Computed values

When LaCu2Ga5 [Immm] is calculated with r2SCAN, the real part of the relative permittivity at 633 nm is -7.3 and the optical dielectric constant (imaginary part, 633 nm) is 35. When tetragonal PtRu3La2Ge4 [P-4m2] is calculated with r2SCAN, the real part of the relative permittivity at 633 nm is 6.3 and the optical dielectric constant (imaginary part, 633 nm) is 16. When rhombohedral InTi2S [R3m] is calculated with r2SCAN, the real part of the relative permittivity at 633 nm is 5.5 and the optical dielectric constant (imaginary part, 633 nm) is 23. We ran r2SCAN on rhombohedral SnGaPd4Sc2 [R-3m] and found that its real part of the relative permittivity at 633 nm is -5.5 and its optical dielectric constant (imaginary part, 633 nm) is 8.4. We ran r2SCAN on tetragonal Al19AuLa5 [I4mm] and found that its real part of the relative permittivity at 633 nm is -3.3 and its optical dielectric constant (imaginary part, 633 nm) is 26. We ran r2SCAN on VMnRu [I4mm] and found that its real part of the relative permittivity at 633 nm is 6.7 and its optical dielectric constant (imaginary part, 633 nm) is 39. We ran r2SCAN on CaSi2 [P63mc] and found that its real part of the relative permittivity at 633 nm is 16 and its optical dielectric constant (imaginary part, 633 nm) is 7.8. When monoclinic ordered Mg0.5Zn0.5Rh3 [C2/m] is calculated with r2SCAN, the real part of the relative permittivity at 633 nm is -13 and the optical dielectric constant (imaginary part, 633 nm) is 38. When orthorhombic NiTh [Pnma] is calculated with r2SCAN, the real part of the relative permittivity at 633 nm is -6.1 and the optical dielectric constant (imaginary part, 633 nm) is 24. We ran r2SCAN on tetragonal ZnNb4Ta3 [P4/mmm] and found that its real part of the relative permittivity at 633 nm is -7.5 and its optical dielectric constant (imaginary part, 633 nm) is 21. When tetragonal Sn4La10N3 [I4/mmm] is calculated with r2SCAN, the real part of the relative permittivity at 633 nm is 4.5 and the optical dielectric constant (imaginary part, 633 nm) is 14. When cubic Mn3S4 [Fd-3m] is calculated with r2SCAN, the real part of the relative permittivity at 633 nm is 4.1 and the optical dielectric constant (imaginary part, 633 nm) is 5.8. When tetragonal ordered YTe0.8Se0.2 [I4/mmm] is calculated with r2SCAN+rVV10, the real part of the relative permittivity at 633 nm is -1.6 and the optical dielectric constant (imaginary part, 633 nm) is 6.3. We ran r2SCAN on orthorhombic RhHf [Immm] and found that its real part of the relative permittivity at 633 nm is 3.8 and its optical dielectric constant (imaginary part, 633 nm) is 22. We ran r2SCAN on YZn12 [I4/mmm] and found that its real part of the relative permittivity at 633 nm is 3.9 and its optical dielectric constant (imaginary part, 633 nm) is 36. When cubic ZnAgCuZr [F-43m] is calculated with r2SCAN, the real part of the relative permittivity at 633 nm is -0.45 and the optical dielectric constant (imaginary part, 633 nm) is 13.